r²SCAN run on InGaZnO4 quenched into the amorphous state at 3 K ps⁻¹, O atom (bonded to 3 In; 1.77 Å from the defect) at interstitial H (charge -1; as a hydroxyl; nearest metals Ga at 2.4 Å, In at 2.5 Å, In at 2.8 Å, In at 3.2 Å and Zn at 3.3 Å) (remark: not checked against measurements; a learned potential made the glass; it may ionize in a larger cell; metals trap two of the electrons, and in HSE06 such forms are almost never as stable as charge +1; includes a lasting rearrangement of the glass; without the cell's charged background, about 0.2 eV higher per unit of positive charge; with the core hole its sign may differ) finished: initial-state O 1s core-level shift (CLS) from the mean O binding energy in the defect-free film = -0.13 eV, O 1s BE shift (initial state only, same atom, defective minus pristine) = 0.53 eV